First-principles data

Calculations on a Ga atom (bonded to 4 O at 1.81 to 1.87 Å) (the lower in coupling of 2 such) in a-InGaZnO4 (defect-free, melt-quenched sample 5) with r2SCAN meta-GGA (remark: such values missed their lab check; a learned potential made the glass) yield a quadrupole coupling C_Q of ⁷¹Ga of 14.9 MHz and a field-gradient asymmetry η of 0.36.
Calculations on Ga on Al's site in wurtzite AlN in P63mc (neutral, 1e20 defects/cm³) with r2SCAN + T-matrix and Boltzmann transport (remark: this method missed its lab check) yield a mean phonon-defect scattering rate from the force-constant change alone (2 THz) of 0.0065 ns⁻¹, a mean phonon-defect scattering rate from the force-constant change alone (3 THz) of 0.033 ns⁻¹, a mean phonon-defect scattering rate from the force-constant change alone (4 THz) of 0.11 ns⁻¹, a mean phonon-defect scattering rate from the force-constant change alone (6 THz) of 1.0 ns⁻¹, a mean phonon-defect scattering rate from the force-constant change alone (8 THz) of 8.8 ns⁻¹ and a mean phonon-defect scattering rate from the force-constant change alone (12 THz) of 6.3 ns⁻¹.
Calculations on the aqueous reaction HBr + Ge(OH)3(OGe(OH)3) → GeBr(OH)3 + Ge(OH)4 (undissociated molecules at 1 mol/L in pure water, no explicit solvent) with PBE0-D3(BJ)/SMD//B3LYP-D4 (remark: checked against only a few measurements) yield a Gibbs energy of reaction at 25 °C of -44.1 kJ/mol.
With r2SCAN meta-GGA, we obtain for vacancy-assisted W migration in titanium(IV) carbide in Fm-3m (occupying the Ti lattice site, associated with a missing Ti atom) (remark: not checked against measurements; a lower, disordered structure isn't counted; a lower path may be missing; activation energies built on it missed their lab check) a migration barrier (in all three dimensions) of 5.42 eV and a top of the highest hop in which the guest moves (above the lowest guest-vacancy pair) of 5.37 eV.